Computed values

freestanding (101)-oriented ZrO2 thin film 12 cation layers thick, cut from the ferroelectric orthorhombic Pca2_1 phase, polar direction c, 37 Å² surface cell with 1 F⁻ attached to the positive face and 1 O exchanged for F on the negative face by LDA on r²SCAN+rVV10 geometries (remark: not checked against measurements; rough, as the bare film leaves this phase) → formation energy per surface charge pair from the bare film and HF, with H2O as byproduct (negative values are favorable) -3.671 eV